Task: estimate the GGA-PBEsol result for TaSi₂(001) surface (space group No. 139) (8.2 Å thin film) (remark: doubtful: it includes the strain energy of another functional's geometry).
Answer: surface energy per unit area 2.10 J m-2

Q: What does PBE+rVV10L give for WC-type NbN(112̄0) surface (space group No. 187) (8.8 Å thin film) (remark: doubtful: it includes the strain energy of another functional's geometry)?
A: The surface energy per unit area is 3.30 J m-2.

Q: What does PET-OMAD-S (machine-learned potential) give for Li₃PS₂Se₂(110) surface (space group No. 42) (8.7 Å thin film)?
A: The surface energy per unit area is 0.30 J m-2.

Q: What does r2SCAN+rVV10 give for B1 YSb(001) surface (9.2 Å thin film) (remark: doubtful: it includes the strain energy of another functional's geometry)?
A: The surface energy per unit area is 0.72 J m-2.